{"formula": "NH2/H-terminated AlN(10-10) (one NH2 on each surface Al, one H on each surface N)", "case": "band of the antisymmetric N-H stretch of weakly hydrogen-bonded NH2 bonded to Al (2 modes per cell) at the reacting site before the step N-H* + SiMe3(NMe2) → N-SiMe3* + HNMe2, 0.9 nm² per periodic cell", "xc": "PBEsol", "harmonic freq. (intensity-weighted avg.) [cm-1]": 3466}
{"formula": "gas-phase dissociation MoCp2(OH)⁻ → MoCp(OH) + Cp⁻", "xc": "ωB97M-V//ωB97X-D3(BJ)", "remark": "not checked against measurements", "fragmentation energy at 0 K [eV]": 2.11}
{"formula": "the gas-phase reaction [InMe2(OAc)]2 → 2 InMe2(OAc)", "xc": "a collision-limit estimate on ωB97M(2)//PBE0-D3(BJ)", "remark": "not checked against measurements", "upper bound on log10(k∞/s⁻¹) at 200 °C": 10.7, "upper bound on log10(k∞/s⁻¹) at 300 °C": 12.4}
{"formula": "ZnO (P63mc) with I on 2.78% of the O sites (1.2×10²¹ cm⁻³)", "case": "periodic array of neutral dopants, at the undoped r2SCAN lattice, no spin-orbit coupling", "xc": "LAK on r2SCAN geometries", "remark": "not checked against measurements", "EF − E_CBM of the pure host at equal electron concentration with a homogeneous compensating background charge [eV]": 1.185}
{"formula": "monoclinic O2Zr", "sg": "P2_1/c, no. 14", "case": "Pt on the Zr site, global-minimum configuration found for each charge state", "xc": "HSE06", "remark": "not checked against measurements", "lowest principal value of the elastic dipole tensor for q = -2, EF = E_VBM (positive = expansive) [eV]": -2.4, "second-largest principal value of the elastic dipole tensor Pij at q = -2 with the Fermi level at the valence band edge (positive sign for expansion) [eV]": 9.5, "highest principal component of the elastic dipole tensor, P_max (charge state -2, Fermi level at the valence band maximum, positive for expansion of the host) [eV]": 13.6}
{"formula": "one added water molecule (whole or as two hydroxyls) in amorphous In-Ga oxide (In:Ga = 2:1)", "case": "charge 0, as two hydroxyls, with O bonded to In at 2.16 Å, In at 2.20 Å, In at 2.46 Å, and O bonded to Ga at 2.07 Å, Ga at 2.09 Å, In at 2.38 Å", "xc": "r²SCAN", "remark": "a learned potential made the glass", "highest local vibrational mode frequency of the defect (harmonic, frozen host) [cm-1]": 3729, "average Bader effective charge of the O in question [e]": -1.27}
{"formula": "amorphous SiO2 slab with an areal density of 4.1 OH per nm²", "case": "etch step (*O)3SiF + HF(g) → (*O)2SiF2 + *OH (HF breaking the Si-O back bond, with a neighbouring group of the surface as the proton's relay), initial first coordination shell of one Si: F at 1.58 Å and O at 1.60, 1.61, 1.63 Å, in-plane cell area 1.45 nm²", "xc": "ωB97M-V//r2SCAN+rVV10 with a CCSD(T) cluster correction", "remark": "not checked against measurements; one patch of a glass that a learned potential made; one site of one small amorphous model; the reference surface relaxed to a lower form; the surface is metastable, as it has a lower form", "pre-reaction adsorption energy, negative for a bound state [eV]": -0.50, "ΔE_rxn (separated reactants → product) [eV]": -1.33}
{"formula": "diamond cubic Si", "sg": "Fd-3m", "case": "interstitial Mo, neutral, 1e20 defects/cm³", "xc": "HSE06 (partly with r2SCAN force constants) + T-matrix and Boltzmann transport", "remark": "the same calculation in r2SCAN missed its lab check; from a small supercell, whose images affect the defect strongly", "κL reduction at 300 K [%]": 59, "added lattice thermal resistivity Δ(1/κL) at 300 K [m K/kW]": 8.2}
{"formula": "rutile TiO2/HfO2 (110) superlattice", "case": "P-1 symmetry, alternating blocks of 2 and 1 cation planes, mechanically free", "xc": "HSE06 on r2SCAN+rVV10 geometries", "remark": "not checked against measurements; the rutile cell can't hold a distortion that may lower it", "calculated bandgap [eV]": 3.80}
{"formula": "CNH(a) → NH(a) + C(a) on the ruthenium (0001) surface", "xc": "harmonic transition-state theory on optB88-vdW//rev-vdW-DF2", "remark": "the same calculation in rev-vdW-DF2 missed its lab check on barriers", "log10(kf/s⁻¹) at 200 °C": 2.4, "log10(kf/s⁻¹) at 300 °C": 4.2, "log10(kf/s⁻¹) at 400 °C": 5.5, "log10 of the backward rate constant in site⁻¹ s⁻¹ at 300 °C and unit coverages": -3.6}
{"formula": "CrOBr2 → CrBr2 + O (gas phase)", "xc": "ωB97M-V//ωB97X-D3(BJ)", "remark": "not checked against measurements; unsure, as CCSD(T) disagrees", "bond dissociation energy at 0 K [eV]": 4.33}
{"formula": "gas-phase reaction Hdmpd → dmpd + H", "case": "Hdmpd: 2,4-dimethyl-1,3-pentadiene, dmpd: 2,4-dimethylpentadienyl", "xc": "r2SCAN-D4//PBE0-D3(BJ)", "remark": "not checked against measurements", "enthalpy of reaction at 298 K [kJ mol⁻¹]": 322.0}